Simulation summary

formula & system & method & remark & avg. bond length (stretching bonds) [Å] \\
\hline
α-cristobalite SiO2(101) with 2.4 OSiMe3 and 2.4 OH per nm² & band of the O-H stretch of weakly hydrogen-bonded OH bonded to Si (one mode per cell) at the reacting site after the step O-H* + HfCl4 → O-HfCl3* + HCl, 1.6 nm² cell & GGA-PBEsol & one of several forms of this termination; the product may have lower forms & 0.972 \\